| crystal | space group | case | theory | remark | result |
|---|---|---|---|---|---|
| ZnGeCSe | R3m | - | DFT-PBE | - | DOS near EF (about ±0.4 eV) 0.051 states/eV per atom |
| manganese diboride | P6/mmm | Mn-site Hf, substituted fraction x = 1/8 | DFT-PBEsol | - | DOS near EF (about ±0.4 eV) 0.343 states/eV per atom; spin polarization near the Fermi level -3.73 %; total spin magnetic moment of the cell 2.784 μB; largest local magnetic moment (spin contribution) 2.175 μB |
| palladium nickel silicide (PdNiSi) | P6̄2m | - | DFT (r2SCAN) | - | DOS near EF (about ±0.4 eV) 0.234 states/eV per atom |
| hafnium zirconium niobium oxide (Hf₂ZrNbO₈) | Amm2 | - | DFT-PBEsol | doubtful | DOS near EF (about ±0.4 eV) 0.304 states/eV per atom |